DFT results

* monoclinic Bi<sub>2</sub>GeLa<sub>6</sub>Te<sub>3</sub> (C2/m, monoclinic), neutral Ge on the Te site (site 2 of 2), 36-atom simulation cell, with respect to the elemental phases: LDA (remark: doubtful: it includes the strain energy of another functional's geometry) formation enthalpy 1.88 eV
* orthorhombic PdRb<sub>2</sub>SSe (Imm2, orthorhombic), neutral Pd vacancy, 35-atom simulation cell, with respect to the elemental phases: MACE-MPA-0 (machine-learned potential) formation enthalpy 1.83 eV
* tetragonal MnNa<sub>2</sub>Se<sub>4</sub>Si (P-4, tetragonal), neutral Mn on the Na site (site 1 of 3), 32-atom simulation cell, with respect to the elemental phases: HSE06 (remark: doubtful: it includes the strain energy of another functional's geometry) formation enthalpy 2.18 eV
* Cd3ZnSTe3 (Amm2), neutral Te vacancy (next to 4 Cd), 32-atom cell, from the pure elements: OFR2 (remark: doubtful: it includes the strain energy of another functional's geometry) formation enthalpy 1.92 eV